First-principles data

A Si–vacancy defect pair (Si_Ga–V_Ga) in cubic GaP (charge -1, spin 1/2, about C1 symmetry) was studied in DD-PBE0 on HSE06 geometries, where its integrated spin density summed over all Ga sites equals 0.10 electrons, its integrated spin density summed over all P sites equals 0.90 electrons and its integrated spin density summed over all Si sites equals 0.00 electrons.

A Ga–Mn defect pair (Ga_Si–Mn_i) in diamond cubic Si (charge 0, spin 2, about Cs symmetry) was studied in r²SCAN on HSE06 geometries, where its integrated spin density summed over all Ga sites equals 0.06 electrons, its integrated spin density summed over all Mn sites equals 3.62 electrons and its integrated spin density summed over all Si sites equals 0.33 electrons.

Within PBEsol on HSE06 geometries, a Ga–O defect pair (Ga_In–O_i) in cubic In2O3 (charge +1, spin 1/2, on the In site with 6 O at a mean 2.19 Å, about C1 symmetry) is found to have an integrated spin density summed over all Ga sites of 0.00 electrons, an integrated spin density summed over all In sites of 0.01 electrons and an integrated spin density summed over all O sites of 1.00 electrons.

A S substitutional on O (S_O) in β-Ga2O3 (C2/m, #12) (charge +3, spin 1/2, on the O site with 3 Ga at a mean 1.91 Å, about C1 symmetry) was studied in PBEsol on HSE06 geometries (remark: this charge is never the stable one), where its integrated spin density summed over all Ga sites equals 0.02 electrons, its integrated spin density summed over all O sites equals 0.47 electrons and its integrated spin density summed over all S sites equals 0.50 electrons.

Within DD-PBE0 on HSE06 geometries, a Li–H defect pair (Li_Ga–H_i) in α-GaN (charge 0, spin 1/2, about Cs symmetry) is found to have an integrated spin density summed over all Ga sites of -0.02 electrons, an integrated spin density summed over all H sites of 0.00 electrons, an integrated spin density summed over all Li sites of 0.03 electrons and an integrated spin density summed over all N sites of 0.98 electrons.